LaRuIrB2 in I-4m2, (100) surface, 5.9 Å film by PBEsol (remark: doubtful) -> density of states within about 0.2 eV of the Fermi level 0.605 states/eV per atom
Bi1 Cu1 Pt1 S3 in P2_12_12_1, (001) surface, d_slab = 6.2 Å by r2SCAN -> ionization energy 5.2 eV
Ni1 P1 Sc1 in Pnma, (010) surface, d_slab = 7.4 Å by PBEsol -> calculated band gap 0.0 eV
Ca1 K2 S4 Sn2 in C2/m by r2SCAN -> energy of formation -1.3 eV/atom
MoO3-II in P2_1/m, Pd_Mo defect, 1 out of 8 by LDA -> net spin moment of the cell 2 μB, largest spin moment on one atom 0.761 μB
Al1 Hf3 N2 in P6_3/mmc, Zn_Al defect, 1 out of 8 by r²SCAN+SOC -> density of states within about 0.4 eV of the Fermi level 0.373 states/eV per atom
Be1 S2 Zn1 in I-42d by r²SCAN+rVV10 -> calculated widest gap near the Fermi level 3.515 eV, calculated gap between filled and empty levels 3.515 eV
Co1 Mn3 in Fm-3m, (110) surface, d_slab = 4.0 Å by r²SCAN+rVV10 -> work function 4.0 eV
O1 Tl2 in R-3m by rev-vdW-DF2 -> hole mass (harmonic mean over directions) 0.177 m_e
Mn2RuC6N6 in P-31m by PBEsol -> largest spin moment on one atom 4.180 μB
ScRh3Si7 in R-3c, Al substituting for Si (9-fold site), 1 in 28 by optB88-vdW -> density of states within about 0.4 eV of the Fermi level 0.124 states/eV per atom
Ba1 Cl1 N1 Sr1 in R3m, neutral Vac_Ba defect, 28-atom simulation cell, with respect to the elemental phases by r2SCAN -> defect formation energy 3.9 eV